Calculated properties

Task: estimate the r2SCAN+rVV10 result for the (110) surface of MgNbRuAl (space group F-43m) (8.8 Å film).
Answer: vacuum work function 4.3 eV

Task: estimate the PET-MAD-S 1.6 (machine-learned potential) result for a (10-11)-oriented surface of rhombohedral Mg2Rh3Ge2 (space group No. 166) (10.9 Å slab).
Answer: surface energy σ 1.6 J/m2

Task: estimate the DFT (LDA) result for trigonal Au4In3Sb3 (space group No. 156).
Answer: average DOS within approximately ±0.4 eV of the Fermi level 0.365 states/eV per atom

Q: What does r2SCAN+SOC give for tetragonal HfTi2Al4 (space group No. 139)?
A: The E_form is -0.4 eV atom⁻¹.

Q: What does Stillinger-Weber (force field) give for rhombohedral ordered Cd0.5Zn0.5S0.75Se0.25 (space group No. 160)?
A: The lowest zone-center optical phonon frequency (negative if imaginary) is 63.03 cm^-1.

Task: estimate the r2SCAN+D3(BJ) result for tetragonal Au3InSb2 (space group No. 139).
Answer: E_form -0.1 eV atom⁻¹

Q: What does r2SCAN+D3(BJ) give for rhombohedral Hf2TaSe6 (space group No. 148)?
A: The unit-cell parameter a is 6.318 Å, the lattice parameter c is 18.64 Å, the mass per unit volume is 7.822 g cm⁻³, the mean distance to the closest neighbouring atom is 2.616 Å and the average distance between Hf and its 6 nearest neighbours is 2.654 Å.

Task: estimate the DFT (r2SCAN) result for a (110)-oriented surface of tetragonal VNi8 (space group No. 139) (10.4 Å slab).
Answer: average DOS within approximately ±0.2 eV of the Fermi level 0.922 states/eV per atom, spin polarization ratio near the Fermi energy -57.79 % and largest on-site spin moment 0.545 μB

Q: What does rVV10 give for neutral V_Te (site 1 of 3) in triclinic Sb2SSeTe (space group No. 1) (relative to the pure elements, supercell of 30 atoms) (remark: doubtful: it relaxed to a cell whose proportions differ from the given one's by over 8%)?
A: The formation enthalpy is 1.1 eV.

Q: What does DFT (r2SCAN) give for monoclinic Cs4IrO4 (space group No. 12)?
A: The computed band gap is 0.9 eV.

Q: What does hybrid DFT (HSE06) give for monoclinic La6PSb5 (space group No. 12)?
A: The average DOS within approximately ±0.4 eV of the Fermi level is 0.110 states/eV per atom.

Q: What does PET-OMat-S (machine-learned potential) give for a (100)-oriented surface of tetragonal NbGeAs (space group No. 129) (8.9 Å slab)?
A: The surface energy σ is 1.4 J/m2.

Q: What does BEEF-vdW give for Bi_Ge (3-fold site) in monoclinic La3Co2Ge4 (space group No. 12) (sublattice concentration 1/12) (remark: doubtful: it includes the strain energy of another functional's geometry)?
A: The energy of substitution is 0.8 eV.

Q: What does hybrid DFT (HSE06) give for hexagonal La6AlTe2 (space group No. 189) (remark: doubtful: it includes the strain energy of another functional's geometry)?
A: The E_form is -0.9 eV atom⁻¹.

Q: What does DFT (r2SCAN) give for orthorhombic Sc4As2PS (space group No. 74)?
A: The E_form is -1.8 eV atom⁻¹.

Q: What does DFT (r2SCAN) give for a (100)-oriented surface of monoclinic Pd5Se (space group No. 12) (3.8 Å slab)?
A: The mean distance to the closest neighbouring atom is 2.599 Å, the separation of the film's two opposite outermost atomic planes is 2.474 Å and the smallest interatomic separation is 2.580 Å.

Q: What does r2SCAN+rVV10 give for the (11-20) surface of CoNi2InSb (space group P-6m2) (8.2 Å film)?
A: The computed band gap is 0.0 eV.

Task: estimate the hybrid DFT (HSE06) result for a (100)-oriented surface of tetragonal ordered Cd0.2Zn0.8S0.2Se0.8 (space group No. 119) (4.0 Å slab).
Answer: surface energy σ 0.3 J/m2

Q: What does rVV10 give for a 2D sheet of monoclinic ordered HfS1.5Se0.5 (space group No. 6) (thickness of 2 layers)?
A: The electron affinity (EA) is 5.2 eV.

Task: estimate the SCAN+rVV10 result for a neutral Bi vacancy in BaCaBiBr (space group R-3m) (32-atom cell, from the pure elements) (remark: doubtful: it includes the strain energy of another functional's geometry).
Answer: formation enthalpy 3.8 eV

Task: estimate the HISS result for orthorhombic Ca2ZrO4 (space group No. 55).
Answer: computed band gap 6.3 eV

Q: What does DFT (LDA) give for As_P in tetragonal UPTe (space group No. 139) (sublattice concentration 1/10)?
A: The average DOS within approximately ±0.4 eV of the Fermi level is 2.107 states/eV per atom, the spin polarization ratio near the Fermi energy is 59.20 %, the cell spin magnetic moment is 14.49 μB and the largest on-site spin moment is 1.326 μB.

Task: estimate the DFT (PBEsol) result for a (100)-oriented surface of tetragonal RbK2OsO4 (space group No. 119) (12.7 Å slab).
Answer: magnetic moment 0.1 μB per atom

Task: estimate the r2SCAN+rVV10 result for the (10-10) surface of YCuPb (space group P63mc) (7.9 Å film).
Answer: vacuum work function 4.4 eV

Q: What does PBEsol+D3 give for a (100)-oriented surface of tetragonal ordered CdSe0.2Te0.8 (space group No. 119) (9.1 Å slab)?
A: The electron affinity (EA) is 3.9 eV.

Q: What does DFT (r2SCAN) give for tetragonal ScPt9Sn2 (space group No. 123)?
A: The average DOS within approximately ±0.4 eV of the Fermi level is 0.458 states/eV per atom.

Q: What does DFT (PBEsol) give for neutral V_Ta in tetragonal TaCo2Ni (space group No. 123) (relative to the pure elements, supercell of 32 atoms)?
A: The formation enthalpy is 4.2 eV.

Task: estimate the DFT (PBEsol) result for orthorhombic Sr2Au3Bi (space group No. 69).
Answer: average DOS within approximately ±0.4 eV of the Fermi level 0.318 states/eV per atom

Q: What does DFT (r2SCAN) give for orthorhombic Ta2Au (space group No. 69)?
A: The E_form is -0.1 eV atom⁻¹.

Q: What does rMS-RPBEl give for tetragonal CsRbRuCl4Br2 (space group No. 119)?
A: The average volume per atom is 38 Å3/atom.

Q: What does DFT (r2SCAN) give for a (11-20)-oriented surface of trigonal CaYCu2Ge2 (space group No. 164) (8.4 Å slab)?
A: The surface energy σ is 1.4 J/m2.

Q: What does vdW-DF2 give for neutral F_i in tetragonal TlCuSe (space group No. 129) (relative to the pure elements, supercell of 24 atoms) (remark: doubtful: it includes the strain energy of another functional's geometry)?
A: The formation enthalpy is -3.2 eV.